Calculated properties

| compound | space group | case | method | remark | result |
|---|---|---|---|---|---|
| AlN | - | C interstitial defect (C_i), charge +1, spin 1/2, about Cs symmetry | hybrid DFT (HSE06) | - | sum of Al atomic spin populations 0.16 electrons; sum of C atomic spin populations 0.27 electrons; sum of N atomic spin populations 0.57 electrons |
| rutile TiO2 | P42/mnm | Al substitutional on Ti (Al_Ti), charge +1, spin 1, about Cs symmetry | PBEsol on HSE06 geometries | - | sum of Al atomic spin populations -0.01 electrons; sum of O atomic spin populations 2.15 electrons; sum of Ti atomic spin populations -0.14 electrons |
| alpha-Al2O3 | R-3c | Mg on Al's site next to interstitial H, charge +1, spin 1/2, about C1 symmetry | r2SCAN on HSE06 geometries | this charge is never the stable one | sum of Al atomic spin populations -0.02 electrons; sum of H atomic spin populations 0.00 electrons; sum of Mg atomic spin populations 0.00 electrons; sum of O atomic spin populations 1.02 electrons |
| ferroelectric orthorhombic HfO2 | - | Al substitutional on Hf (Al_Hf), charge 0, spin 1/2, about C1 symmetry | hybrid DFT (HSE06) | a lower, rearranged state exists; the electron may be partly the host's own | sum of Al atomic spin populations -0.01 electrons; sum of Hf atomic spin populations -0.02 electrons; sum of O atomic spin populations 1.03 electrons |